compound & case & method & remark & result \\
\hline
gaseous RuCp(CO)⁻ & triplet, anion of: carbonyl(cyclopentadienyl)ruthenium & ωB97X-D3(BJ) & - & Hirshfeld partial charge on ruthenium -0.01 e; Hirshfeld partial charge on the cyclopentadienyl (Cp) ligand -0.56 e; charge on the carbonyl ligand from Hirshfeld population analysis -0.44 e; Ru Hirshfeld spin population 1.61; Hirshfeld spin population ρs(Cp) 0.21; carbonyl ligand Hirshfeld spin population 0.18 \\
interstitial Al in organosilicate glass (SiCOH), CH3/Si = 1/3 & mean over the most stable site of each cell & r²SCAN & not checked against measurements; the glass is a bond-switching model & (2+/+) double donor level above the valence band 0.65 eV; (+/0) donor level above the valence band 4.51 eV \\